KCrAs$_2$OSe$_6$ [C2]
functional: r2SCAN+rVV10
⟨V$_{Bader}$⟩(K): 24.0 Å³
⟨V$_{Bader}$⟩(Cr): 10.8 Å³
⟨V$_{Bader}$⟩(As): 15.8 Å³
⟨V$_{Bader}$⟩(O): 16.9 Å³
⟨V$_{Bader}$⟩(Se): 34.2 Å³

Cs2PaIBr5 [I4mm]
functional: r2SCAN+rVV10
⟨V$_{Bader}$⟩(Cs): 40.1 Å³
⟨V$_{Bader}$⟩(Pa): 20.6 Å³
⟨V$_{Bader}$⟩(I): 47.9 Å³
⟨V$_{Bader}$⟩(Br): 40.6 Å³

Cs$_3$PaNp$_2$Se$_6$ [C2/m]
functional: r2SCAN+rVV10
⟨V$_{Bader}$⟩(Cs): 37.6 Å³
⟨V$_{Bader}$⟩(Pa): 22.6 Å³
⟨V$_{Bader}$⟩(Np): 23.0 Å³
⟨V$_{Bader}$⟩(Se): 36.6 Å³

LaNiC2 [Amm2]
functional: r2SCAN
⟨V$_{Bader}$⟩(La): 20.1 Å³
⟨V$_{Bader}$⟩(Ni): 13.2 Å³
⟨V$_{Bader}$⟩(C): 11.2 Å³

BaMn2TiSi2O10 [P21/m]
functional: r2SCAN+U
⟨V$_{Bader}$⟩(Ba): 24.8 Å³
⟨V$_{Bader}$⟩(Mn): 8.9 Å³
⟨V$_{Bader}$⟩(Ti): 7.3 Å³
⟨V$_{Bader}$⟩(Si): 2.7 Å³
⟨V$_{Bader}$⟩(O): 14.7 Å³

CsCuScF$_6$ [Imma]
functional: r2SCAN+U
⟨V$_{Bader}$⟩(Cs): 38.9 Å³
⟨V$_{Bader}$⟩(Cu): 8.7 Å³
⟨V$_{Bader}$⟩(Sc): 8.1 Å³
⟨V$_{Bader}$⟩(F): 15.5 Å³

NbMnNi$_2$ [P4/mmm]
functional: r2SCAN
⟨V$_{Bader}$⟩(Nb): 13.2 Å³
⟨V$_{Bader}$⟩(Mn): 11.5 Å³
⟨V$_{Bader}$⟩(Ni): 12.9 Å³

CaAcMg$_2$ [Fm$\bar{3}$m]
functional: r2SCAN
⟨V$_{Bader}$⟩(Ca): 18.0 Å³
⟨V$_{Bader}$⟩(Ac): 40.7 Å³
⟨V$_{Bader}$⟩(Mg): 37.9 Å³

L12 ZrRh$_3$
functional: r2SCAN
⟨V$_{Bader}$⟩(Zr): 11.7 Å³
⟨V$_{Bader}$⟩(Rh): 16.3 Å³

ZrCoAl$_5$ [P4/mmm]
functional: r2SCAN
⟨V$_{Bader}$⟩(Zr): 15.9 Å³
⟨V$_{Bader}$⟩(Co): 30.1 Å³
⟨V$_{Bader}$⟩(Al): 13.1 Å³

Ba$_2$W$_2$N$_5$ [C2/m]
functional: r2SCAN
⟨V$_{Bader}$⟩(Ba): 24.8 Å³
⟨V$_{Bader}$⟩(W): 11.7 Å³
⟨V$_{Bader}$⟩(N): 15.7 Å³

calcium nitride fluoride [R$\bar{3}$m]
functional: r2SCAN
⟨V$_{Bader}$⟩(Ca): 12.8 Å³
⟨V$_{Bader}$⟩(N): 19.4 Å³
⟨V$_{Bader}$⟩(F): 16.2 Å³

Tb$_3$NTe$_3$ [P2$_1$/c]
functional: r2SCAN+rVV10
⟨V$_{Bader}$⟩(Tb): 17.7 Å³
⟨V$_{Bader}$⟩(N): 16.2 Å³
⟨V$_{Bader}$⟩(Te): 42.8 Å³

NiRuRh$_2$ [Pmmm]
functional: r2SCAN
⟨V$_{Bader}$⟩(Ni): 10.5 Å³
⟨V$_{Bader}$⟩(Ru): 13.4 Å³
⟨V$_{Bader}$⟩(Rh): 13.9 Å³

La$_8$Co$_3$Au$_2$ [C2/m]
functional: r2SCAN
⟨V$_{Bader}$⟩(La): 30.4 Å³
⟨V$_{Bader}$⟩(Co): 25.2 Å³
⟨V$_{Bader}$⟩(Au): 43.7 Å³

Cu$_2$ZnO$_4$ [P$\bar{1}$]
functional: r2SCAN
⟨V$_{Bader}$⟩(Cu): 8.9 Å³
⟨V$_{Bader}$⟩(Zn): 9.0 Å³
⟨V$_{Bader}$⟩(O): 11.1 Å³